Simulation summary

Within r2SCAN+rVV10, a ferroelectric Pca2_1 Hf0.5Zr0.5O2(001) film sandwiched between Ti-terminated TiN(111) electrodes under short-circuit conditions (8 cation planes thick, ordered alloy, rock-salt TiN strained to fit the film, abrupt single-domain model, polarization counted from cubic fluorite, with Pt in place of the metal of the electrode's first plane at its top interface, polarized toward the top interface, at the interface that the polarization points away from) (remark: not checked against measurements; an electrode reconstructed) is found to have a Hf(film)–Ti(electrode) contacts per unit interface area of 13.9 per nm², a minimum distance between Hf in the film and Ti in the electrode of 2.99 Å and an average length of interfacial contacts between Hf atoms of the film and Ti atoms of the electrode of 3.50 Å.